Simulation summary

According to BEEF-vdW, ScNb2Mg (P4/mmm, tetragonal) has a formation energy from the elements of 0.2 eV atom⁻¹.
At the r2SCAN level, Zr2CN (P63/mmc) shows an electron-phonon resistivity at 300 K of 43 μΩ cm.
At the r2SCAN level, Cs2Li2HfSe4 (C222, orthorhombic) shows an a of 6.368 angstrom, a lattice parameter b of 14.31 angstrom, a cell length c of 6.351 angstrom, a density of 4.443 g/cm^3, a mean nearest-neighbor separation of 2.815 angstrom and an average distance from Cs to its 16 nearest neighbors of 4.067 angstrom.
According to PBEsol, Sr4SnP (P4/mmm, tetragonal) has a C33 of 69.72 GPa, a C44 of 11.66 GPa, a Drude ħω_p (rms average over x, y and z) of 2.201 eV, an in-plane Drude plasma frequency of 2.076 eV, a Drude ħω_p (c-axis component) of 2.433 eV and a ρ × λ (directional average) of 38.16 10⁻¹⁶ Ω m².
At the rev-vdW-DF2 level, Na2AgAsSe4 (I-4) shows a cell volume per atom of 26 A^3/atom.
According to r2SCAN, HfZrCoNi (Amm2, orthorhombic) ((001) biaxial strain, ε = -2%) has a maximum first-shell Zr–neighbour separation r_max of 2.780 angstrom and an out-of-plane strain ε_⊥ for the (001) orientation of 2.436 %.
At the r2SCAN+rVV10 level, CaCo2Si2 (I4/mmm, tetragonal) shows an electronic DOS in a window of about ±0.2 eV centered on the Fermi energy of 0.351 states/eV per atom.
According to PBEsol, Ga2AlN3 (I-4m2) (-1.6% uniaxial strain along [110]) has an energy difference ΔE with respect to the unstrained lattice of 1.510 meV per atom and a σ_uniaxial (tensile > 0) of -2.616 GPa.
According to HSE06, RbCdSbBr5Cl (P1, triclinic) has a calculated bandgap energy of 3.8 eV.
According to PET-OMat-S (machine-learned potential), YNi3Si2 (Cmmm) has a formation energy from the elements of -0.7 eV atom⁻¹.
According to PBEsol, ZrCoZn (Cmcm, orthorhombic) (under uniaxial strain of -0.8% in the [001] direction) has an electronic DOS in a window of about ±0.2 eV centered on the Fermi energy of 0.589 states/eV per atom, an energy difference ΔE with respect to the unstrained lattice of 0.455 meV per atom and a σ_uniaxial (tensile > 0) of -1.289 GPa.
At the HSE06 level, LiPbNO (R3m, rhombohedral) (cell parameters taken from LiGeNO) shows a calculated direct band gap of 1.125 eV.
At the PET-OMat-S (machine-learned potential) level, CaTiPt2Sn (I-4m2, tetragonal) shows a cell volume per atom of 21 A^3/atom.
According to optB86b-vdW, In2Ga2N3As (Pmm2, orthorhombic) ((010) biaxial strain, ε = +1.2%) has an electronic DOS in a window of about ±0.2 eV centered on the Fermi energy of 0.108 states/eV per atom.
At the PBEsol+D3+SOC level, NaS (R3m, rhombohedral) (cell parameters taken from NaSe) shows a calculated bandgap energy of 1.0 eV.
According to PBEsol, Mg2CuSn (P4/mmm) (on the lattice of Mg2AuSn) has a ρ × λ parallel to the c axis of 9.555 10⁻¹⁶ Ω m².